First-principles data

At the GGA-PBEsol level, Mn$_2$TiS$_4$ (space group Cm) shows a net spin moment of 0.35 μB/atom. According to rVV10, HfZrTi2Se8 (space group C2/m) has a volume of 24.2 Å³ per atom. According to GGA-PBEsol, the neutral point defect V$_\text{Cu}$ (14-fold site) in Cu$_3$ZnAl$_2$ (space group Imma) (simulation box of 24 atoms) has a N(E) within ~0.4 eV of E$_F$ of 0.200 states/eV per atom. At the MS-PBEl level, the neutral point defect H$_\text{i}$ in MgPd$_{14}$In (space group P4/mmm) (simulation box of 32 atoms) shows a N(E) within ~0.4 eV of E$_F$ of 1.127 states/eV per atom. According to GGA-PBEsol, Hf$_2$InTe$_4$ (space group P2/m) has a N(E) within ~0.4 eV of E$_F$ of 0.419 states/eV per atom. At the r2SCAN meta-GGA level, HfNb$_2$WC$_4$ (space group Cm) shows an elastic Debye temperature θ$_D$ of 643.9 K. According to SCAN+rVV10, a two-dimensional crystal of Sn$_4$PtS$_3$Se$_7$ (space group Cm) (number of layers: 2) (remark: doubtful) has an EA of 5.25 eV. According to DFT-LDA, the (11$\bar{2}$0) surface plane of NaCd$_4$As$_3$ (space group R$\bar{3}$m) (film 8.9 angstroms in thickness) (remark: doubtful: it includes the strain energy of another functional's geometry) has a surface energy γ of 0.58 J m⁻². At the DFT-LDA level, CoPd3Si4 (space group Pm) shows a N(E) within ~0.4 eV of E$_F$ of 0.286 states/eV per atom. According to PET-OMAD-S (machine-learned potential), the neutral point defect Sb$_\text{P}$ in La$_2$Pt$_2$SbP (space group P3m1) (24-atom cell, μ$_i$ = μ$_i$(pure element)) has a defect formation enthalpy ΔH$_f$ of 0.37 eV. At the HSE06 hybrid DFT level, the point defect H$_\text{O}$ (site 1 of 3) in thortveitite-type Ca$_2$As$_2$O$_7$ (1-in-21 replacement) (remark: doubtful: the cell's symmetry or starting geometry may have kept it from a lower structure) shows a calculated widest gap in the density of states around E$_F$ of 2.106 eV and a calculated gap between the highest occupied and lowest unoccupied levels of 1.287 eV. According to HSE06 hybrid DFT, the (11$\bar{2}$0) surface plane of PtPd$_3$ (space group P$\bar{6}$m2) (film 5.5 angstroms in thickness) has a N(E) within ~0.2 eV of E$_F$ of 0.982 states/eV per atom. According to r2SCAN meta-GGA, SrCr2P2 (space group I4/mmm) (remark: doubtful: it relaxed to a cell whose proportions differ from the given one's by over 8%) has a N(E) within ~0.4 eV of E$_F$ of 0.585 states/eV per atom and a max. atomic spin moment m$_s$ of 2.878 μB. According to r2SCAN meta-GGA, Nb$_6$Ag$_3$Hg (space group Amm2) has a mean Hg–neighbor distance (14 nearest neighbors) of 3.070 Å. At the HSE06 hybrid DFT level, the neutral point defect V$_\text{Pt}$ in W$_2$IrPt (space group P4/mmm) (36-atom cell, μ$_i$ = μ$_i$(pure element)) (remark: doubtful: it includes the strain energy of another functional's geometry) shows a defect formation enthalpy ΔH$_f$ of 3.55 eV. According to DFT-LDA, the neutral point defect As$_\text{Ga}$ (site 3 of 4) in Ga$_4$Al$_3$P$_4$As$_3$ (space group R3m) (42-atom cell, μ$_i$ = μ$_i$(pure element)) (remark: doubtful: it includes the strain energy of another functional's geometry) has a defect formation enthalpy ΔH$_f$ of 2.22 eV. At the r²SCAN+rVV10 level, La$_3$Co$_3$Sb (space group P6$_3$/m) (remark: doubtful: the cells may differ in a second way, such as a distortion that only some of them made, so their differences needn't come from the stated change) shows a N(E) within ~0.4 eV of E$_F$ of 0.948 states/eV per atom, a spin polarization ratio near the Fermi energy of -44.19 % and a max. atomic spin moment m$_s$ of 1.576 μB. At the r2SCAN meta-GGA level, Ru substituting for Hf in HfSiO4 (space group I41/amd) (1 in 8) shows a substitution energy E$_{sub}$ of 10.97 eV. According to SCAN+rVV10, the (11$\bar{2}$0) surface plane of SrSnTeO$_6$ (space group P312) (film 5.3 angstroms in thickness) has a calculated bandgap energy of 2.48 eV. According to DFT-LDA, Ir3Zn2Ga (space group Cmmm) (remark: doubtful: it includes the strain energy of another functional's geometry) has an E$_f$ of -0.29 eV per atom. According to GGA-PBEsol, a (110)-oriented film of Sc$_2$Au$_3$Ag (approx. thickness 12 Å, Cu instead of the outermost Ag) has a calculated bandgap energy of 0.00 eV. According to GGA-PBEsol, the neutral point defect V$_\text{O}$ (site 3 of 3) in Mg$_3$Zn$_4$O$_7$ (space group R3) (28-atom cell, μ$_i$ = μ$_i$(pure element)) has a defect formation enthalpy ΔH$_f$ of 4.80 eV. At the HSE12 level, the (100) surface plane of La$_4$InTe$_3$ (space group I4/mmm) (film 12.8 angstroms in thickness) shows a work function φ of 3.10 eV. According to HSE06 hybrid DFT, Rb$_4$Hg$_2$O (space group C2/m) (remark: doubtful: it includes the strain energy of another functional's geometry) has an E$_f$ of -0.46 eV per atom. According to r²SCAN+SOC, the (101) surface plane of Zr$_4$AlAs (space group P4/mcc) (film 4.2 angstroms in thickness) has a work function φ of 3.73 eV. At the GGA-PBEsol level, the point defect Ni$_\text{Co}$ (next to 4 Si) in Y$_2$Co$_4$Si$_3$P (space group P4mm) (1-in-16 replacement) shows a cell length a of 3.817 Å, a c-axis length of 9.592 Å, a doped-site bond distance d$_{avg}$, averaged over the 4 nearest neighbours of 2.267 Å and a change in average atomic volume of 0.110 %. According to GGA-PBEsol, Sc$_2$RhZn (space group P4/mmm) has a N(E) within ~0.2 eV of E$_F$ of 0.652 states/eV per atom, an average v$_F$ of 4.400 10⁵ m/s, an isotropic shear modulus μ (Hill approximation) of 43.93 GPa, a polycrystalline Young's modulus (Hill) of 116.0 GPa, a C$_{11}$ of 151.3 GPa and a C$_{12}$ of 94.08 GPa. According to r2SCAN meta-GGA, the point defect Al$_\text{Co}$ in CoPt$_3$ (space group Pm$\bar{3}$m) (1-in-8 replacement) has a N(E) within ~0.4 eV of E$_F$ of 0.773 states/eV per atom, a spin polarization ratio near the Fermi energy of -16.08 %, a total magnetization of the cell of 19.4 μB and a max. atomic spin moment m$_s$ of 2.237 μB. According to PBEsol+DMFT, a vanadium-on-Ni substitution in tetrataenite (NiFe) (doped with 25% vanadium) has a largest long-lived d-shell local moment in the paramagnetic state of 1.643 μB and a highest instantaneous on-site magnetic moment of the d electrons of 2.293 μB. At the HSE06 hybrid DFT level, Li4Sn2SO5 (space group Cm) shows a calculated bandgap energy of 3.46 eV. At the N12 level, the (10-11) surface of RaCa2Sb2 (space group P-3m1) (11.9 Å film) shows a VBM depth below vacuum of 3.15 eV. At the HSE06 hybrid DFT level, the point defect Ag$_\text{Si}$ in wurtzite-stannite MgCu$_2$SiSe$_4$ (1-in-4 replacement) (remark: doubtful: it includes the strain energy of another functional's geometry) shows a substitution energy E$_{sub}$ of 3.73 eV.